DFT results

Q: What does PBE0 give for double perovskite Cs2CuInBr6?
A: The calculated lowest direct bandgap is 1.40 eV and the crystallographic density Dx is 4.78 g/cm^3.